When InPt<sub>6</sub>Fe (#123) is calculated with BEEF-vdW, the formation energy is -0.3 eV/atom. We ran optB88-vdW on Al<sub>6</sub>ScBN<sub>8</sub> (#156) (remark: doubtful: it includes the strain energy of another functional's geometry) and found that its formation energy is -1.5 eV/atom. When V<sub>2</sub>MgS<sub>4</sub> (#58) is calculated with optB88-vdW (remark: doubtful: it includes the strain energy of another functional's geometry), the formation energy is -1.3 eV/atom. When Fe<sub>4</sub>Mn<sub>2</sub>SiGe (#123) is calculated with PBEsol, the formation energy is -0.3 eV/atom. We ran HSE06 on BaHfSb2O8 (P-3m1) and found that its formation energy is -2.1 eV/atom. Experimentally, ZrSiO4 (zircon, I41/amd) has a formation enthalpy of -2033.4 kJ/mol. We ran AM05 on ZrSiO<sub>4</sub> (#65) and found that its formation energy is -3.0 eV/atom. We ran LDA on YBaSe<sub>2</sub>Cl (#123) and found that its formation energy is -2.0 eV/atom. We ran HSE06 on Bi<sub>2</sub>Rb<sub>6</sub>SC<sub>4</sub>O<sub>16</sub> (#203) (remark: doubtful: it includes the strain energy of another functional's geometry) and found that its formation energy is -1.5 eV/atom. We ran optB88-vdW on Cu<sub>3</sub>Ti (#221) and found that its formation energy is 0.1 eV/atom. We ran r²SCAN+rVV10 on Cd3Zn2Se4Te (R3m) and found that its formation energy is -0.7 eV/atom. When Ga3AlNSb3 (R3m) is calculated with LDA (remark: doubtful: it includes the strain energy of another functional's geometry), the formation energy is 0.1 eV/atom. We ran TPSS on ZnSnSrSb<sub>2</sub> (#36) (remark: doubtful: it includes the strain energy of another functional's geometry) and found that its formation energy is -0.4 eV/atom. When Ni<sub>4</sub>Ta<sub>3</sub> (#139) is calculated with OFR2 (remark: doubtful: it includes the strain energy of another functional's geometry), the formation energy is -0.3 eV/atom. When Cd<sub>2</sub>Pd<sub>5</sub>Ag (#139) is calculated with LDA (remark: doubtful: it includes the strain energy of another functional's geometry), the formation energy is -0.2 eV/atom. When C<sub>28</sub>H<sub>26</sub>Si<sub>2</sub> (#2) is calculated with r²SCAN+D3(BJ), the formation energy is 0.0 eV/atom. We ran r2SCAN on Hf2ZrScNb4 (Cmm2) (Cmm2 order with 67% unlike pairs) and found that its formation energy is 0.1 eV/atom. When CoIr<sub>2</sub>Mo (#38) is calculated with MACE-MPA-0 (machine-learned potential), the formation energy is -0.2 eV/atom. When Al<sub>4</sub>N<sub>2</sub>PSb (#38) is calculated with TM (remark: doubtful: it includes the strain energy of another functional's geometry), the formation energy is -0.5 eV/atom. When Cu<sub>2</sub>CaAs<sub>2</sub> (#129) is calculated with HSE06 (remark: doubtful: it includes the strain energy of another functional's geometry), the formation energy is -0.6 eV/atom. When Ge<sub>2</sub>SnSSe<sub>2</sub> (#5) (C2 order with 50% unlike pairs) is calculated with OFR2 (remark: doubtful: it includes the strain energy of another functional's geometry), the formation energy is -0.2 eV/atom. When Al<sub>2</sub>Ga<sub>4</sub>InAs<sub>7</sub> (#160) is calculated with MS-B86bl (remark: doubtful: it includes the strain energy of another functional's geometry), the formation energy is -0.4 eV/atom. When CuRhLu<sub>2</sub>Ge<sub>4</sub> (#38) is calculated with vdW-DF2 (remark: doubtful: it includes the strain energy of another functional's geometry), the formation energy is -0.2 eV/atom. We ran LDA on Sn2GeCdSe4 (Pm) (remark: doubtful: it includes the strain energy of another functional's geometry) and found that its formation energy is -0.4 eV/atom. When SnLi<sub>2</sub>GeS<sub>4</sub> (#8) is calculated with HSE06, the formation energy is -0.8 eV/atom. When LiMgBa<sub>6</sub> (#139) is calculated with PBEsol, the formation energy is 0.0 eV/atom. We ran PBEsol on NbTaLu<sub>2</sub>O<sub>8</sub> (#3) and found that its formation energy is -3.2 eV/atom. We ran RPA@r²SCAN on AlNbF<sub>5</sub> (#71) (remark: doubtful: a missing or small moment may come from starting with too little spin, or none) and found that its formation energy is -2.9 eV/atom. When Ti5Sn3 (P63/mcm) is calculated with PBEsol, the formation energy is -0.4 eV/atom. We ran PBEsol on In<sub>3</sub>MgLa<sub>4</sub> (#166) and found that its formation energy is -0.4 eV/atom. When CuNi<sub>2</sub> (#71) is calculated with RPA@PBEsol (remark: doubtful: it includes the strain energy of another functional's geometry), the formation energy is 0.0 eV/atom. We ran r²SCAN+rVV10 on IrCoTi<sub>2</sub>Ge<sub>2</sub> (#26) and found that its formation energy is -0.7 eV/atom. We ran r2SCAN on Mo3IrPtAl3 (P3) (P3 order with 50% unlike pairs) and found that its formation energy is -0.3 eV/atom.